First-principles data

crystal; symmetry; system; method; remark; result
monteponite (cadmium(II) oxide); -; pressure: 3 GPa; GGA-PBE; doubtful; density of states within about 0.2 eV of the Fermi level 0.042 states/eV per atom
tetragonal NiIn₄; No. 139; -; PW91; -; density of states within about 0.2 eV of the Fermi level 0.485 states/eV per atom
face-centered cubic cadmium metal; -; -; GGA-PBEsol; -; "density of states within about 0.2 eV of the Fermi level 0.350 states/eV per atom; elastic constant C11 86.52 GPa; elastic constant C12 47.91 GPa; elastic constant C44 -4.71 GPa"
titanium(IV) sulfide; -; two-dimensional crystal; DFT-LDA; -; density of states within about 0.2 eV of the Fermi level 0.137 states/eV per atom
monoclinic Pt₄GeSi₃; No. 6; +1.6% [010] uniaxial strain; GGA-PBEsol; -; density of states within about 0.2 eV of the Fermi level 0.244 states/eV per atom
tetragonal Mn₂NiGaN; No. 123; shear strain of +1.8% between the [001] and [100] directions; GGA-PBEsol; -; "density of states within about 0.2 eV of the Fermi level 0.558 states/eV per atom; spin polarisation near the Fermi level 0.95 %; largest spin moment on one atom 1.613 μB; energy relative to the unstrained cell 0.696 meV/atom; shear stress 1.172 GPa"
trigonal Co₅Pt₂Cu; No. 156; ε_biax = +1.5% in the (0001) plane; GGA-PBE; -; "density of states within about 0.2 eV of the Fermi level 0.917 states/eV per atom; spin polarisation near the Fermi level -62.37 %; largest spin moment on one atom 1.903 μB"
monoclinic Co₅Ge₂Si₃; No. 12; -; GGA-PBE; -; "density of states within about 0.2 eV of the Fermi level 0.565 states/eV per atom; spin polarisation near the Fermi level -0.34 %; largest spin moment on one atom 0.509 μB"